* a free-standing (011) film of 8 cation layers cut from polar orthorhombic (Pca21) HfO2, polar axis c, with 2 × (F⁻ added on the positive face and O replaced by F on the negative face) per 37 Å² cell: r²SCAN+rVV10 (remark: not checked against measurements; it may have no barrier to the lower form; only metastable; the k-mesh can miss a band edge) EA (bulk band edge, positive polar face) 1.29 eV, χ (bulk CBM, P⁻ surface) 0.93 eV
* Pbcn ZrO2 (111) slab in vacuum (2 cation layers), indexed on a 5.0 × 5.6 × 5.2 Å cell, bare: r²SCAN+rVV10 (remark: not checked against measurements; the Pbcn crystal isn't quite a minimum; it may have no barrier to the lower form; only metastable; the k-mesh can miss a band edge) electron affinity from the bulk CBM, averaged over both surfaces 2.14 eV
* antipolar o-Hf0.5Zr0.5O2 (100) film (Pbca, freestanding, 8 cation layers thick), indexed on a 10.0 × 5.2 × 5.1 Å cell, Hf and Zr in alternate planes, bare: one-shot HSE06 on r²SCAN+rVV10 orbitals and geometries (remark: not checked against measurements; the k-mesh can miss a band edge) electron affinity from the bulk CBM, averaged over both surfaces 2.87 eV